Computed values

Li2Mg4Ni2Ag intermetallic [Cm]; hybrid DFT (HSE06) (remark: doubtful: it includes the strain energy of another functional's geometry); mixing energy relative to Mg6Ni2Ag and Li6Ni2Ag in the P-3m1 structure: -25.15 meV/atom
Li7Mg5Ni4Ag2 intermetallic [Cm]; N12 (remark: doubtful: it includes the strain energy of another functional's geometry); mixing energy relative to Mg6Ni2Ag and Li6Ni2Ag in the P-3m1 structure: -7.412 meV/atom